Computed values

bilayer of WSSe (S-W-Se from the bottom) on MoSe2 with its upper layer shifted 5/6 of the cell's long diagonal from AbA AcA stacking, sites lettered from the bottom, anions in capitals, strained to a common lattice, AbA BaB is at 1/3; r²SCAN+rVV10 (remark: not checked against measurements); energy relative to AbA BaB stacking: 48.44 meV per unit cell; d_int (distance between the layers' facing atomic planes): 3.534 angstrom; potential step (top vacuum minus bottom vacuum): 672.4 mV
a bilayer of H-WSTe (S-W-Te from the bottom) on MoSe2 in AbA CbC stacking, sites lettered from the bottom, anions in capitals, strained to a common lattice; DFT-LDA (remark: not checked against measurements); energy relative to AbA BaB stacking: 17.74 meV per unit cell; d_int (distance between the layers' facing atomic planes): 2.979 angstrom; potential step (top vacuum minus bottom vacuum): 1309.6 mV; interlayer shear phonon frequency with the layers treated as rigid: 15.1 1/cm; LB mode frequency (rigid-layer approximation): 25.0 1/cm
bilayer of WSSe (S-W-Se from the bottom) on MoSSe (S-Mo-Se from the bottom) in AbA AcA stacking, stacking listed bottom to top, anions in uppercase, layers strained to a common in-plane lattice constant; rev-vdW-DF2 (remark: not checked against measurements; sensitive to the choice of valence shells); energy relative to AbA BaB stacking: 71.01 meV per unit cell; d_int (distance between the layers' facing atomic planes): 3.681 angstrom